Crystal	Symmetry	System	Theory	Result
NaSH	P2_1/m, No. 11	-	hybrid DFT (HSE06)	calculated energy band gap 4.52 eV
Hg2Br	C2/m, No. 12	start: r²SCAN	GW (G0W0 from r²SCAN)	calculated energy band gap 0.81 eV
Ba2ScO3F	I4mm	-	r²SCAN, for one domain at 0 K	absolute value of the piezoelectric charge constant d33 along the c axis 11.2 pC/N
calcite-type AlBO3	-	-	DFT (PBEsol)	formation energy -2.79 eV per atom
NaSr2N	P-3m1, No. 164	-	DFT (PBEsol)	300 K nanowire resistivity for a square cross section 8 nm on a side 24.7 μΩ-cm
Na3TlGeO4	P2_12_12_1, No. 19	-	DFT-LDA	ρ_calc 4.66 g/cm³
NaW2O2Br6	Immm	-	DFT (r2SCAN)	lowest of the three principal plasma energies 0.06 eV; solar absorptance of a flat surface 73 %; LSPR quality factor −ε′/ε″ (λ = 633 nm) 0.00; reflectance R at λ = 633 nm 22 %; daylight transmittance at a film thickness of 10 nm 68 %
TlSn2F7	P312, No. 149	-	hybrid DFT (HSE06)	calculated lowest direct bandgap 3.62 eV